Simulation summary

Compound  Space group  Functional  Result
Mg₂W₃O₈  P6₃mc  r2SCAN  total magnetic moment per atom 0.00 Bohr magnetons per atom
WCrSi  I4/mmm  PBEsol  shear modulus G 120 GPa; Young's modulus E 305 GPa
K₂Mg₂Te₃  Cmme  HSE06  theoretical electronic band gap 2.86 eV
La₄Bi₂O  I4/mmm  r2SCAN+rVV10  cell volume per atom 29.7 Å³/atom
SbO(AsO₄)  P4/n  r2SCAN+rVV10  formation energy per atom -1.41 eV/atom
Ni3In4  C2/m  r2SCAN  total magnetic moment per atom 0.00 Bohr magnetons per atom
Ta₃Co₃GaSiAs  C222₁  r2SCAN  bulk modulus K 207 GPa
Sc₃Os₂Si₃  Cmcm  r2SCAN  mean formation energy of a set of vacancies 2.75 eV
LaY₇O₁₂(011) slab  C2/c  r2SCAN  surface energy σ 1.00 J/m2
YAg₃Sc₂S₆  P31m  HSE06  theoretical smallest direct gap 3.04 eV; theoretical SOC-corrected band gap 2.65 eV
LiMgBeSi₂B₁₁  Cmc2₁  the study of doping limits (r2SCAN, against HSE06's band edges)  p-type Fermi-level pinning energy above the valence-band maximum 1.23 eV; n-type doping limit below the conduction band minimum 0.66 eV; lesser of the p-type doping limit above EV and the n-type doping limit below EC 0.66 eV
YMgAlGeO₆  Ibca  r2SCAN  cell volume per atom 11.0 Å³/atom